Computed values

## CoPt2Al [P3m1], at 10 GPa
DFT-PBE results
density of states within about 0.2 eV of the Fermi energy: 0.937 states/eV per atom
mean carrier speed at the Fermi energy: 3.191 10⁵ m/s
spin polarisation of the electronic states near the Fermi level: -38.52 %
max. atomic spin moment m_s: 1.167 μ_B

## TaTiC2 [No. 186], at 5 GPa
DFT (r2SCAN) results
density of states within about 0.2 eV of the Fermi energy: 0.464 states/eV per atom

## LaFe2AsN [No. 63], +1% biaxial strain in the (100) plane
DFT (LDA) results
density of states within about 0.2 eV of the Fermi energy: 0.595 states/eV per atom

## Fe2PtPdNi4 [No. 47]
DFT-PBE results
density of states within about 0.2 eV of the Fermi energy: 0.767 states/eV per atom
spin polarisation of the electronic states near the Fermi level: -61.03 %
max. atomic spin moment m_s: 2.954 μ_B

## CdIn2SnO6 [No. 187], on the lattice of CdIn2GeO6
r²SCAN+D3(BJ) results
density of states within about 0.2 eV of the Fermi energy: 0.103 states/eV per atom

## MoReS2Se2 [P-6m2], +1.2% biaxial strain in the (0001) plane
DFT (r2SCAN) results
density of states within about 0.2 eV of the Fermi energy: 0.439 states/eV per atom

## GaAlNSb [No. 156], on the lattice of InAlNSb
vdW-DF results
density of states within about 0.2 eV of the Fermi energy: 0.316 states/eV per atom

## PbTi2HfO6 [P4/mmm]
optB88-vdW results
density of states within about 0.2 eV of the Fermi energy: 0.285 states/eV per atom

## Mg2PdAg [No. 123], +2.4% biaxial strain in the (110) plane
DFT-PBE results
density of states within about 0.2 eV of the Fermi energy: 0.358 states/eV per atom
mean carrier speed at the Fermi energy: 9.407 10⁵ m/s
E(ε) − E(0): 7.066 meV/atom
average in-plane stress (tensile positive): 2.645 GPa

## TaPbSe2 [No. 187], +6.75% shear strain between [0001] and [1-100]
DFT-PBEsol results
density of states within about 0.2 eV of the Fermi energy: 0.449 states/eV per atom
mean carrier speed at the Fermi energy: 4.830 10⁵ m/s

## HfW2N3 [No. 164]
vdW-DF-cx results
density of states within about 0.2 eV of the Fermi energy: 0.402 states/eV per atom

## LiPt2Sn [No. 225]
DFT (r2SCAN) results
density of states within about 0.2 eV of the Fermi energy: 0.409 states/eV per atom
mean carrier speed at the Fermi energy: 8.494 10⁵ m/s

## AgAl3 [No. 187]
DFT (r2SCAN) results
density of states within about 0.2 eV of the Fermi energy: 0.309 states/eV per atom
mean carrier speed at the Fermi energy: 11.04 10⁵ m/s

## Be3ZnO3Te [No. 6]
DFT-PBEsol results
density of states within about 0.2 eV of the Fermi energy: 0.081 states/eV per atom

## TaVSe5 [No. 107], at 4.5 GPa
DFT (LDA) results
density of states within about 0.2 eV of the Fermi energy: 0.631 states/eV per atom
max. atomic spin moment m_s: 0.000 μ_B

## NbVW2 [P2/m]
SCAN results
density of states within about 0.2 eV of the Fermi energy: 0.777 states/eV per atom
mean carrier speed at the Fermi energy: 4.963 10⁵ m/s

## Au3Sn2Cu2Al2 [No. 156]
DFT-PBEsol results
density of states within about 0.2 eV of the Fermi energy: 0.318 states/eV per atom

## Ti3V2N5 [R-3m]
DFT (LDA) results
remark: doubtful
density of states within about 0.2 eV of the Fermi energy: 0.517 states/eV per atom

## B2 ZnAu
DFT-PBEsol results
density of states within about 0.2 eV of the Fermi energy: 0.232 states/eV per atom
directionally averaged bare plasma frequency: 9.466 eV
ρ_0λ averaged over transport directions: 8.197 10⁻¹⁶ Ω m²

## NiPd [R-3m], on the lattice of NiCu
DFT (r2SCAN) results
density of states within about 0.2 eV of the Fermi energy: 0.783 states/eV per atom
mean carrier speed at the Fermi energy: 4.573 10⁵ m/s
spin polarisation of the electronic states near the Fermi level: -59.56 %
max. atomic spin moment m_s: 0.810 μ_B

## GeTaCSn [No. 156]
LAK results
density of states within about 0.2 eV of the Fermi energy: 0.613 states/eV per atom

## Sn4GeSi3 [R3m], +1% biaxial strain in the (0001) plane
DFT-PBEsol results
density of states within about 0.2 eV of the Fermi energy: 0.179 states/eV per atom
E(ε) − E(0): 1.446 meV/atom
average in-plane stress (tensile positive): 0.912 GPa

## BePtSe3 [No. 63], at 4 GPa
PBE+rVV10L results
density of states within about 0.2 eV of the Fermi energy: 0.248 states/eV per atom

## AuAg2In2 [No. 41]
MS2 results
remark: doubtful
density of states within about 0.2 eV of the Fermi energy: 0.375 states/eV per atom

## In2CoNiBi2 [R3m]
DFT (LDA) results
density of states within about 0.2 eV of the Fermi energy: 0.702 states/eV per atom

## TaMoS4 [P-6m2], +0.75% shear strain between [1-100] and [11-20]
DFT (LDA) results
density of states within about 0.2 eV of the Fermi energy: 0.392 states/eV per atom
E(ε) − E(0): 0.245 meV/atom
shearing stress (τ): 0.598 GPa

## HfVSe2Te2, two-dimensional crystal, +1% uniaxial strain along a shortest lattice vector
DFT-PBEsol results
density of states within about 0.2 eV of the Fermi energy: 0.561 states/eV per atom
spin polarisation of the electronic states near the Fermi level: 73.00 %
max. atomic spin moment m_s: 1.465 μ_B

## BaSrCuO3 [No. 44]
DFT-PBE results
density of states within about 0.2 eV of the Fermi energy: 0.119 states/eV per atom

## RbCuAlN2 [P-4m2], +1.5% biaxial strain in the (001) plane
DFT (r2SCAN) results
density of states within about 0.2 eV of the Fermi energy: 0.607 states/eV per atom

## HfPdSi2 [No. 26]
DFT (r2SCAN) results
density of states within about 0.2 eV of the Fermi energy: 0.283 states/eV per atom

## TaSiC2 [No. 160]
DFT (r2SCAN) results
density of states within about 0.2 eV of the Fermi energy: 0.361 states/eV per atom
mean carrier speed at the Fermi energy: 3.793 10⁵ m/s

## Fe3Co [No. 166], +1% uniaxial strain along [11-20]
DFT-PBE results
remark: doubtful
density of states within about 0.2 eV of the Fermi energy: 1.545 states/eV per atom
spin polarisation of the electronic states near the Fermi level: 13.03 %
E(ε) − E(0): 0.775 meV/atom